Calculated properties

- La2ScTiGe2 in Immm, (001) surface: PET-MAD machine learning force field (MLFF) energy of nondissociative N2 adsorption at MLFF-relaxed geometries -0.66 eV
- Sr2TeBr2 in P-3m1, (0001) surface: band alignment in G0W0 (on r²SCAN's bands) G0W0 ionization potential of the most stable surface 7.31 eV, E_vac − E_CBM (G0W0, most stable face) 2.46 eV
- NiBe3Zn2 in R-3m: r2SCAN mean atomic volume 10.1 Å^3/atom
- Mg2Ni2Ta2O9 in P3c1, #158, (10-12) face: r²SCAN+U E_surf 1.29 J m⁻²
- MgZn2Al6O12 in P-3m1, #164: r2SCAN ρ 4.27 g/cm³, cohesive energy E_c 5.89 eV/atom
- Mg10P4N13F in Cm, #8: HSE06 computed E_g^dir 4.33 eV
- Bi2SiO5 in Cmc21, #36: HSE06 computed E_g^dir 4.06 eV, bandgap calculated with spin–orbit coupling (SOC) 3.73 eV, ρ 7.74 g/cm³, formation energy with respect to competing phases 22 meV atom⁻¹
- LaNi4Si in Cmmm, #65, (110) face, no spin: r2SCAN E_surf 1.65 J m⁻²
- BaPtAs2 in Cmcm, #63, (061) face: r2SCAN work function 3.46 eV
- Sc2Si2S7 in C2, #5: r2SCAN magnetization M 0.00 Bohr magnetons per atom
- L12 MgAg3 in Pm-3m, #221, (110) face: r2SCAN work function 4.09 eV
- Cu2ZnSiTe2Se2 in C2, #5, neutral vacancy on the Te sublattice, Te-rich: r2SCAN E_f 2.32 eV
- TiPt6Zn in P4/mmm, #123, (112) face: RPBE H adsorption energy (RPBE) -0.55 eV, E_ads of OH (RPBE) -0.55 eV, difference in adsorption energy (H minus OH) calculated with the RPBE functional 0.00 eV
- InO(NO3) in Aem2, #39: HSE06 computed band gap 3.38 eV
- Na4CuCl5 in C2/m, #12: derived from HSE06, and from the study of self-trapping (r²SCAN, with the carrier's self-interaction removed), with any spin-orbit correction computed separation of the self-trapped hole level from the CBM (any SOC correction included in the gap) 2.81 eV
- CaTe in P63/mmc, (10-10) surface: r²SCAN+rVV10 E_surf 0.66 J m⁻²
- Y4Hf6Ga2N5 in C2/m, #12, (201) face: PBEsol work function 3.60 eV
- BaAgTeF in P4/nmm, #129: G0W0 from r²SCAN (with r²SCAN's spin-orbit coupling added) computed min. direct gap (G0W0, incl. SOC) 2.61 eV, lowest direct bandgap relative to the fundamental bandgap (one-shot GW with spin-orbit interaction) 0.00 eV
- Ag16BiGa7B8O32 in I-4: r²SCANh mean atomic volume 11.4 Å^3/atom
- Ac2NiO4 in I4/mmm: r²SCAN+U magnetization M 0.00 Bohr magnetons per atom
- BeB2O4 in Cc, #9: r2SCAN shear modulus 179 GPa, elastic modulus 434 GPa
- Y2MgO2Se2 in R-3m, (01-18) surface: r²SCAN+rVV10 E_surf 0.93 J m⁻²
- Zn3FeTa2N6 in P21: r2SCAN mean atomic volume 12.6 Å^3/atom
- Mg3ZnO4 in P63/mmc, #194: r²SCAN+rVV10 mean atomic volume 11.0 Å^3/atom